According to r²SCAN, the (114) surface plane of BaSr15 [P4/mmm] (outermost layer BaSr15, subsurface BaSr15) has a surface formation energy of 0.3 J/m^2.
At the r²SCAN level, the (0001) surface of SrGa2Sb2O7 [R32] (ending in half a plane of Sr over 3 O) shows a surface formation energy of 0.7 J/m^2.
According to HSE, a scandium self-interstitial in YScO3 (yttrium scandate) [Ibca] has a (2+/3+) triple donor level above the valence band of 4.17 eV, a (2+/3+) triple donor level below the conduction band of 1.46 eV, a (1+/2+) double donor level above the valence band of 4.62 eV, a (1+/2+) double donor level below the conduction band of 1.01 eV, a (0/1+) donor level above the valence band of 4.84 eV and a (0/1+) donor level below the conduction band of 0.79 eV.
At the r²SCAN level, the (0001) surface plane of Y10In3Sn3 [P-62m] (outermost layer a half-occupied layer of Y, subsurface Y3In3 and, on the other side, outermost layer a half-occupied layer of Y, subsurface Y3Sn3) shows an average surface formation energy of 1.06 J/m^2 and a mean direction-averaged surface stress (tensile positive) of 0.4 N/m.
According to r²SCAN with HSE06 band edges, a phosphorus-on-gallium antisite defect in Ga2SbP [I-42d] has a number of unpaired electrons (q = +2) of 0.00, a number of unpaired electrons (q = +1) of 1, a number of unpaired electrons (q = 0) of 0.00, a number of unpaired electrons (q = -1) of 1 and a number of unpaired electrons (q = -2) of 0.00.
According to r²SCAN, the (21-1) surface plane of alpha-Sr2Cu(BO3)2 (outermost layer O (out of BO2), subsurface O (out of BO), B (out of BO), BO (out of BO2) and Sr2O2) has an outward displacement of the outermost O atoms relative to the slab centre of -1.33 angstrom.
According to r²SCAN+rVV10 with HSE06 band edges, bromine on the sulfur site in AgBiP2S6 [P-1] (2i position, fractional coordinates 0.18, 0.82, 0.08) has a (1-/1+) transition level above the valence band of 1.56 eV and a (1-/1+) transition level below the conduction band of 0.35 eV.
At the r²SCAN+rVV10 level, the (40-1) surface plane of AgCuTiTe3 [C2/m] (outermost layer AgTe, subsurface Te) shows an outward displacement of the outermost Ag atoms relative to the slab centre of -0.19 angstrom and an outward displacement of the outermost Te atoms relative to the slab centre of 0.04 angstrom.
According to HSE, the (101) surface of Al2SbAs [I-42d] (ending in half a plane of Al over As, from the bulk band edges) has an EA of 3.4 eV.
At the r²SCAN level, GdY15O24 [C2] shows an E_hull of 0.0 meV per atom, an atomization energy per atom of 7.21 eV/atom and a density of 5.19 g/cm^3.
According to r²SCAN+rVV10, the (310) surface of SbS2 [C2/m] (ending in S over Sb) has a mean of the two principal surface stresses (tension positive) of -0.5 N/m.
According to r²SCAN+rVV10 with HSE06 band edges, phosphorus on the sulfur site in 1T-hafnium disulphide [P-3m1] (at the allowed chemical potentials that minimize its formation energy) has an energy of formation for net charge +3 with the electron chemical potential at the VBM of 0.91 eV, an energy of formation for net charge +2 with the electron chemical potential at the VBM of 1.32 eV, an energy of formation for net charge 0 with the electron chemical potential at the VBM of 1.90 eV and an energy of formation for net charge -1 with the electron chemical potential at the VBM of 2.49 eV.
According to r²SCAN, the (100) surface plane of kravtsovite (PdAg2S) (outermost layer Ag, subsurface PdS) has a surface formation energy of 0.8 J/m^2.
At the r²SCAN level, the (010) surface plane of Tb2CuGe4O12 [P-1] (outermost layer O, subsurface Ge, O and O) (remark: 4f levels left out) shows a mean of the two principal surface stresses (tension positive) of 1.6 N/m.
According to r²SCAN with HSE06 band edges, Mo on V's site in scheelite-type ScVO4 [I41/a] (remark: further charges may be stable) has a number of unpaired electrons (q = +1) of 0.00 and a number of unpaired electrons (q = 0) of 1.
At the r²SCAN+rVV10 with HSE06 band edges level, tin on the indium site in In2GeSe [I-42d] (at the allowed chemical potentials that minimize its formation energy) shows an energy of formation for net charge +1 with the electron chemical potential at the VBM of 0.12 eV and an energy of formation for net charge 0 with the electron chemical potential at the VBM of 0.61 eV.
At the PBE0 level, a niobium–nitrogen defect pair (Nb_Hf–N_i) in monoclinic hafnia [P2_1/c] (remark: Nb_Hf–N_i(-2) can rearrange into a lower defect; Nb_Hf–N_i can rearrange into a lower defect; N_i(-3) can rearrange into a lower defect; the host may rearrange around N_i(-3); N_i can rearrange into a lower defect) shows an E_bind (Nb_Hf[1+] + N_i[3-] -> (Nb_Hf-N_i)[2-], positive means attraction) of 1.39 eV.
According to r²SCAN, a neutral vacant nickel site in ScNiP [Pnma] (Ni-rich limit) has a formation energy of the unrelaxed defect of 1.19 eV and a net magnetic moment change Δμ of 0.0 Bohr magnetons.
At the r²SCAN level, the (120) surface plane of AgCu2PS4 [Pmn2_1] (outermost layer CuS, subsurface Ag, S and 2 S) shows a surface formation energy of 0.2 J/m^2.
At the r²SCAN+rVV10 with HSE06 band edges level, a vacant silver site in AgZn2InTe4 [I-42m] shows a (1-/0) acceptor level above the valence band of 0.05 eV and a (1-/0) acceptor level below the conduction band of 1.48 eV.
At the r²SCAN level, the (010) surface plane of NaUP3O11 [P2_1/c] (outermost layer Na (out of NaO), subsurface O (out of NaO), 2 O, O, O, P, PO, O, U, PO, 2 O, O, O, 2 O, PO, U, O, PO, P, O, O, 2 O, NaO, NaO and 2 O) shows a surface formation energy of 0.4 J/m^2.
At the r²SCAN+rVV10 with HSE06 band edges level, vanadium on the magnesium site in MgCdSe2 [P-4m2] shows a (0/1+) donor level above the valence band of 1.73 eV and a (0/1+) donor level below the conduction band of 0.77 eV.
According to r²SCAN, a random solid solution of Al3NiC3 [R-3m] has an energy of mixing of 147.8 meV per atom, a regular-solution interaction parameter of 1.379 eV per shared site, a net spin magnetic moment per atom of 0.06 μ_B/atom, a density of 3.74 g/cm^3 and a volume in excess of the Vegard's law prediction of 1.3 %.
According to HSE, the (110) surface plane of CsBrF [I4/mmm] (outermost layer CsBrF, subsurface CsBrF, from the bulk band edges) has an EA of 2.7 eV.